First-principles data

- transition state for H diffusion into Si-terminated PtSi(011), axes b < a < c, the most weakly bound atom of an adsorbed layer of 10.1 H atoms/nm² (8 per cell), with the others left on the surface, between its most stable site on the surface and that up to 2.37 Å deep: rev-vdW-DF2 h_H above the clean-surface top atomic plane -1.72 Å, distance between H and the closest Pt atom 1.70 Å, distance d_H–H to the nearest neighbouring H of the overlayer 3.54 Å, Bader charge on H -0.01 e
- transition state for H diffusion into Al/Ru-terminated RuAl(110), between the most favorable site in the first 2.15 Å below the surface and the most favorable one 2.15–4.3 Å down, 1.3 H atoms/nm²: rev-vdW-DF2 h_H above the clean-surface top atomic plane -2.93 Å, distance between H and the closest Ru atom 1.70 Å, distance between H and the closest Al atom 1.77 Å, Bader charge on H -0.54 e
- the transition state for diffusion of H into the Ni-terminated δ-Ni2Si(100) surface, axes b < a < c, the most weakly bound atom of an adsorbed layer of 9.6 H atoms/nm² (5 per cell), with the others left on the surface, between its most stable site on the surface and that up to 2.15 Å deep: rev-vdW-DF2 h_H above the clean-surface top atomic plane -0.75 Å, distance between H and the closest Ni atom 1.54 Å, distance between H and the closest Si atom 1.82 Å, distance d_H–H to the nearest neighbouring H of the overlayer 2.37 Å, Bader charge on H -0.28 e